With r2SCAN, we obtain for Ga3Sn [Cmcm] a ΔHf of 0.15 eV atom⁻¹.